DFT results

[r2SCAN+rVV10] P4/nmm ZrSiS(001) on P-3m1 MgBr2(0001): minimum atom–atom distance between film and substrate = 3.56 angstrom, interface dipole potential = 0.0855 eV
[r2SCAN+rVV10] I4/mmm In(101) on I-42d AgInS2(101): minimum atom–atom distance between film and substrate = 2.64 angstrom, interface dipole potential = -1.16 eV
[r2SCAN+rVV10] hexagonal VP(10-10) on a cubic SrS(100) substrate: minimum atom–atom distance between film and substrate = 3.24 angstrom, interface dipole potential = 0.979 eV
[r2SCAN+rVV10] Fm-3m VN(100) on P63mc MoN(10-10): minimum atom–atom distance between film and substrate = 2.00 angstrom
[r2SCAN+rVV10] hexagonal Pd2Si(11-21) on a cubic SrO(100) substrate: minimum atom–atom distance between film and substrate = 1.69 angstrom, interface dipole potential = 2.71 eV
[r2SCAN+rVV10] cubic ZnTe(110) on a SiO2(100) [P4_12_12] substrate: minimum atom–atom distance between film and substrate = 1.83 angstrom
[r2SCAN+rVV10] cubic VN(100) on a cubic MgO(100) substrate: minimum atom–atom distance between film and substrate = 2.10 angstrom, interface dipole potential = 1.54 eV
[r2SCAN+rVV10] Fm-3m Co2FeAl(100) on Fd-3m MgAl2O4(100), fit 2: minimum atom–atom distance between film and substrate = 1.75 angstrom
[r2SCAN+rVV10] Fm-3m TaN(100) on I4/mmm Sr2TiO4(001): minimum atom–atom distance between film and substrate = 1.99 angstrom, interface dipole potential = 1.62 eV
[r2SCAN+rVV10] cubic Au(111) on a cubic ZnTe(111)A substrate, lattice match 4: minimum atom–atom distance between film and substrate = 2.62 angstrom, interface dipole potential = 0.189 eV
[r2SCAN+rVV10] cubic VTc(110) on an orthorhombic Zn2SnO4(010) [spinel (110)] substrate: minimum atom–atom distance between film and substrate = 1.83 angstrom, interface dipole potential = 0.583 eV
[r2SCAN+rVV10] I4/mmm KrF2(112) on I4mm Pb2ZrTiO6(100) [perovskite (110)]: minimum atom–atom distance between film and substrate = 1.97 angstrom
[r2SCAN+rVV10] trigonal Ta2N(11-2-1) on a tetragonal SnO2(101) substrate: minimum atom–atom distance between film and substrate = 1.94 angstrom, interface dipole potential = -1.21 eV
[r2SCAN+rVV10] cubic PrCd(111) on a monoclinic ZrO2(110) substrate: minimum atom–atom distance between film and substrate = 2.34 angstrom, interface dipole potential = -0.00440 eV
[r2SCAN+rVV10] Pbcn Mo2C(010) on F-43m BeSe(110): minimum atom–atom distance between film and substrate = 1.71 angstrom, interface dipole potential = -0.243 eV
[r2SCAN+rVV10] cubic Ir(111) on a cubic LiF(100) substrate, lattice match 2: minimum atom–atom distance between film and substrate = 3.03 angstrom, interface dipole potential = 0.941 eV
[r2SCAN+rVV10] monoclinic Ta2Te3(20-1) on a hexagonal CdBr2(0001) [4H polytype] substrate: minimum atom–atom distance between film and substrate = 3.69 angstrom, interface dipole potential = 0.0449 eV
[r2SCAN+rVV10] orthorhombic HfSi(110) on a cubic SrS(100) substrate: minimum atom–atom distance between film and substrate = 2.54 angstrom, interface dipole potential = 1.04 eV
[r2SCAN+rVV10] tetragonal TaAs(103) on a cubic HgF2(111) substrate: minimum atom–atom distance between film and substrate = 1.95 angstrom, interface dipole potential = -1.32 eV
[r2SCAN+rVV10] cubic Au(100) on a rhombohedral CuGaO2(01-12) substrate: minimum atom–atom distance between film and substrate = 2.72 angstrom, interface dipole potential = 0.448 eV
[r2SCAN+rVV10] cubic Mo(110) on an orthorhombic YAlO3(001) substrate: minimum atom–atom distance between film and substrate = 2.06 angstrom, interface dipole potential = 1.34 eV
[r2SCAN+rVV10] tetragonal In(101) on a GaSe(0001) [P-6m2] substrate: minimum atom–atom distance between film and substrate = 3.55 angstrom, interface dipole potential = -0.0212 eV
[r2SCAN+rVV10] orthorhombic Cu2SnTe3(010) on a tetragonal ZrO2(001) substrate, lattice match 3: minimum atom–atom distance between film and substrate = 2.97 angstrom, interface dipole potential = -0.161 eV
[r2SCAN+rVV10] cubic Mo(110) on an orthorhombic YF3(010) substrate: minimum atom–atom distance between film and substrate = 2.25 angstrom, interface dipole potential = 0.975 eV
[r2SCAN+rVV10] cubic Al(100) on an orthorhombic Ba2PdF6(100) substrate: minimum atom–atom distance between film and substrate = 1.79 angstrom, interface dipole potential = -0.830 eV
[r2SCAN+rVV10] hexagonal Hf(10-10) on a tetragonal LiOH(001) substrate: minimum atom–atom distance between film and substrate = 1.95 angstrom, interface dipole potential = 3.33 eV
[r2SCAN+rVV10] Pnma Ir2Si(010) on Fm-3m MgO(100): minimum atom–atom distance between film and substrate = 1.78 angstrom, interface dipole potential = 1.98 eV
[r2SCAN+rVV10] cubic V3Si(110) on a cubic GaAs(110) substrate: minimum atom–atom distance between film and substrate = 2.35 angstrom, interface dipole potential = -0.747 eV
[r2SCAN+rVV10] P4/mmm MnGa(110) on P4/nmm BiOF(001): minimum atom–atom distance between film and substrate = 2.10 angstrom, interface dipole potential = 0.993 eV
[r2SCAN+rVV10] cubic TbHg(110) on a hexagonal ZnO(11-20) substrate: minimum atom–atom distance between film and substrate = 2.13 angstrom, interface dipole potential = -0.853 eV
[r2SCAN+rVV10] cubic Pt(100) on a cubic KCl(100) substrate: minimum atom–atom distance between film and substrate = 2.49 angstrom, interface dipole potential = 2.02 eV
[r2SCAN+rVV10] cubic Co(100) on a cubic C(100) substrate, lattice match 2: minimum atom–atom distance between film and substrate = 1.97 angstrom